DFT results

compound, system, functional, remark, energy of the initial state relative to the neutral passivated site alone and H2O in the gas [eV], energy of the transition state relative to the neutral passivated site alone and H2O in the gas [eV]
a Si dangling bond (backed by three O) near the interface of SiO2 on Si0.5Ge0.5(001) strained to Si, "3.6 Å into the amorphous SiO2 from interface 2, total charge 0, reaction: Si-H + H2O → Si-OH + H2", HISS, one path at one site in one model; an end point may not be fully relaxed; not checked against measurements, -0.17, 1.52